RPBE on rescaled r2SCAN geometries predicts that an additional C atom in a-Ti₄₇N₃₃O₂₀ (in one cell, at the highest saddle of the easiest endless path, with nearby atoms N 1.83, Ti 1.95, Ti 1.96, Ti 2.11, Ti 2.13 Å away, without zero-point energy) (remark: not checked against measurements; a site's energy may be too low, if the glass itself settled; a most stable site has a host atom moved to another place, and a lower one may have been missed; an unconverged hop may be higher; the chain of hops may not join up in DFT; for H in metallic glasses such barriers are mostly above the measured ones; a learned potential made the glass) has an activation energy for diffusion of 4.01 eV.

ωB97X-D3(BJ) gives the product complex of the gas-phase ligand exchange Hf(N(CH3)2)4 + Si2H6 → HfH(N(CH3)2)3 + CH3N(CH3)SiH2SiH3 (S = 0) an entropy relative to the separated reactants at 298 K and 1 bar of -198.8 J/(mol K), a d(Hf–Si) of the additional bond between the reactants of 2.89 Å, a Hf-Si MBO (additional reactant–reactant bond) of 0.24 and a net charge of the first reactant fragment from Hirshfeld population analysis of 0.12 e.

PBEsol (partly with r2SCAN force constants) + T-matrix and Boltzmann transport predicts that K_Si in β-silicon nitride (1E20 defects/cm3 of charge -3, K shifted off its lattice site (interstitial-like, adjacent vacancy), no phonon scattering by carriers, direction-averaged) (remark: the same calculation in r2SCAN missed its lab check on dopants that give free carriers; the defect's scattering is probably a little low; this method makes the pure crystal's conductivity far too high; rough, as a distortion around the defect is nearly unstable) has a phonon thermal conductivity kph at room temperature for a Casimir length of 20 nm of 14.2 W/mK, a phonon thermal conductivity kph at room temperature for a Casimir length of 100 nm of 25.3 W/mK and a phonon thermal conductivity kph at room temperature for a Casimir length of 1000 nm of 42.1 W/mK.

r2SCAN+rVV10 gives the surface formed by adsorbing HBr on bare Cu₂O(111) at an areal density of 0.8 nm⁻² (1.24 nm² supercell) (remark: a rebuilt layer, which a real surface needn't reach; its electronic state is in doubt) a mean net Bader charge before modification, lifted surface Cu atoms bonded to 1 added Br atoms of 0.65 e, a mean Bader charge of lifted surface Cu bonded to 1 Br from the added atoms, after modification of 0.54 e, a mean length of the intact back bonds to Cu, O before the modification (lifted surface Cu bonded to 1 Br of the added atoms) of 2.088 Å and a mean length of the intact back bonds to Cu, O after the modification (lifted surface Cu bonded to 1 Br of the added atoms) of 2.236 Å.

r2SCAN + Landauer transport predicts that the metal-to-metal interface of bcc Mo(001) with an interfacial F dose of 6.7 × 10¹⁴ at/cm² (from bottom to top, no twist between close-packed directions) (remark: this method missed its lab check on sharp joins of pure metals; an idealized interface; a lower electronic state may exist; it has moments that may be an artifact) has an ASR (area-specific resistance) of 1.19 fΩ m², a mean electron reflectivity of 59.6 % and a ballistic Landauer conductance per unit area of 0.5019 ×10¹⁵ S/m².

HSE06 predicts that substitutional Ga on an Hf site near the amorphous HfO₂/amorphous In₃GaZn₂O₈ interface (1.4 Å into the amorphous HfO2 from interface 1, at a site bonded to 6 O, Fermi level at the VBM of amorphous In3GaZn2O8, against α-Ga and hcp Hf) (remark: one site in one model; a hybrid's energy for a metal is a doubtful reference; not checked against measurements) has a defect formation energy E_f for q = 0 of 7.53 eV and a defect formation energy E_f for q = -1 of 7.71 eV.

r2SCAN + one-dimensional multiphonon theory with HSE06 coupling predicts that Hᵢ–Fe_Ga in α-gallium(III) nitride (total spin moment of 5 μB in the +1 charge state and 4 μB in the 0 charge state, with a metastable structure in the 0 charge state) (remark: the carrier changes its orbital on the way; from an extrapolated curve; other routes probably dominate; such values missed their lab check badly, and real capture can be far faster) has an electron trapping cross-section at room temperature, direct multiphonon mechanism, trap charge +1 before capture of 1.4e-14 cm².

ωB97X-D3(BJ) gives the transition state of the gas-phase protolysis MoOCl3 + CH3CH(CH3)OH → MoO(CH3CH(CH3)O)Cl2 + HCl (doublet path) an imaginary-mode wavenumber (magnitude) of 266 cm-1, a net charge of the first reactant fragment from Hirshfeld population analysis of -0.01 e and a total spin population on the atoms of the first reactant of 0.95.

r2SCAN molecular dynamics predicts that the recoil ejection of ZnCl from the surface of (101̄0) surface of wurtzite ZnO, originally clean, then Cl-substituted (O replaced by 2 Cl, 0.7 per nm²) (outward-normal kick to the whole ZnCl group incl. shared ligands, 2 Zn-O, 1 Zn-Cl and 1 Cl-Zn bonds to the surface, Zn 1.71 Å below the highest atom, 1.34 nm² cell, 0 K, one trajectory, 7.225 eV recoil) (remark: may be off, as the trajectory didn't conserve energy well) has a ZnCl₂ exit angle relative to the normal as it clears the surface of 23 °, an in-plane centre-of-mass kinetic energy of the ZnCl₂ group as it comes free of 0.07 eV, a kinetic energy of the ZnCl₂ group about its centre of mass as it comes free of 1.28 eV, a kinetic energy in the slab upon escape of the ZnCl₂ species of 0.98 eV and a maximum displacement magnitude among slab atoms when the ZnCl₂ has just cleared the surface of 0.48 Å.

rev-vdW-DF2 gives Co(tmeda)(C2H4)Cl adsorbed on Co(0001) (tmeda: tetramethylethylenediamine) (remark: a bond is so stretched that an adsorbate may be little more than its pieces; some starts fell apart, so it may be short-lived) a sum of net atomic Bader charges over the adsorbate of -0.60 e, an adsorbate-induced work function change, one adsorbate per 1.33 nm² of -1.71 eV and a top harmonic vibrational frequency of the adsorbed species of 3038 cm-1.

PBE0-D3(BJ)//ωB97X-D3(BJ) predicts that the reactant complex of the gas-phase protolysis Pt(CH3)2CpF + HF → Pt(CH3)CpF2 + CH4 (singlet) (remark: not checked against measurements) has a ΔH_298 with respect to the isolated reactants of -64.6 kJ/mol.

r2SCAN on PBEsol geometries predicts that Co randomly substituted for Ru in ruthenium metal (Ru) (space group P6₃/mmc, hexagonal) (3.1 per 100 host sites, ferromagnetic initial configuration) (remark: this functional tends to overestimate metals' moments) has an electronic density of states at the Fermi energy, N(EF) of 0.84 states/(eV atom).

rev-vdW-DF2 with spin-orbit coupling predicts that a bilayer of WSiGeN4 (N-Ge-N-W-N-Si-N from the bottom) on WSi2N4 in AbBcBbA BcCaCcB stacking (stacking sequence read from the bottom up, capital letters denote anions, lattice-matched by strain) (remark: not checked against measurements) has a Γ-point valence band edge referenced to the upper vacuum level of -4.606 eV, a fraction of the VBM probability density in layer 1 from the bottom of 98 %, a fraction of the VBM probability density in layer 2 from the bottom of 2 %, a CB edge position (K point) vs. top vacuum level of -3.452 eV, a layer 1 character of the conduction-band minimum (bottom layer = 1) of 0.00 % and a layer 2 character of the conduction-band minimum (bottom layer = 1) of 100 %.

DD-PBE0 on HSE06 geometries predicts that Zn_Al in wurtzite aluminum nitride (space group P6₃mc, hexagonal) (charge 0, spin 1/2, about C3v symmetry, nucleus: N with 3 Al at 1.85 to 1.89 Å and 1 Zn at 1.97 Å, 3.3 Å from the atom with the most spin, mean of 3 alike) has an isotropic part of the nitrogen-14 hyperfine tensor of 1.84 MHz, an axial part b of the ¹⁴N hyperfine interaction (A∥ = a_iso + 2b) of 2.88 MHz, a ¹⁴N nuclear quadrupole coupling constant of 0.93 MHz and a site spin magnetisation (Voronoi-cell integration) of 0.053 electrons.

HSE06 ΔSCF predicts that an O atom (bonded to 1 Al at 1.81 Å and 2 Ga at 1.91 Å; 1.9 Å from the defect's centre; 0.3 Å into the amorphous Al2O3 from the interface) at a Ga dangling bond (backed by two As and one O) (charge 0; spin moment 1 μB; 0.5 Å into the GaAs from the interface) in a stack of Al₂O₃-covered, gallium-terminated GaAs(001) (remark: atoms' shifts narrowly missed their lab check; one small model of the interface; the mean of any spin-split line) has an O 1s core-level shift relative to the same atom in the defect-free structure of -0.19 eV.

r²SCAN gives one extra Ni atom in organosilicate glass (SiCOH) with a 1:1 methyl:Si ratio (charge state +2, ground-state site in each structural model, averaged over models) (remark: the glass is a bond-switching model) a net Bader charge of Ni of 1.35 e and a total spin moment of the cell of 2 Bohr magnetons.